Calculated properties

1. wurtzite CdSe (P63mc) with an Al-for-Cd substitution level of 1.39%, 2.4×10²⁰ per cm³, ordered doping with neutral centers, lattice parameters constrained to undoped r2SCAN+rVV10 values, excluding spin-orbit coupling: TASK on r²SCAN geometries (remark: not checked against measurements) Fermi level above the conduction band edge 0.679 eV
2. lanthanum-doped c-SrTiO<sub>3</sub> (Pm-3m) (La on 6.25% of Sr sites, 1.0×10²¹ La atoms per cm³), without spin-orbit coupling, periodic arrangement of neutral dopant atoms, undoped bulk r2SCAN cell dimensions: LAK on r²SCAN geometries (remark: not checked against measurements; forms that distort the whole host were lower) Fermi level above the conduction band edge (undoped host with as many electrons in rigid bands) 0.147 eV, density of states at the Fermi level (undoped host with as many electrons in rigid bands) 1.3e+22 per eV per cm³